DFT results

tetragonal NbPd₂ (space group I4/mmm) was studied in TM, where its formation energy equals -0.36 eV/atom. orthorhombic GeO₄Sn (space group Pmmm) was studied in DFT (r2SCAN), where its formation energy equals -1.75 eV/atom. Within optB86b-vdW, rhombohedral AlLa₂O₆Sc (space group R3̄) (remark: doubtful: it includes the strain energy of another functional's geometry) is found to have a formation energy of -3.69 eV/atom. Within TM, monoclinic Br₅Ge₄I₃ (space group Cm) (remark: doubtful: it includes the strain energy of another functional's geometry) is found to have a formation energy of -0.63 eV/atom.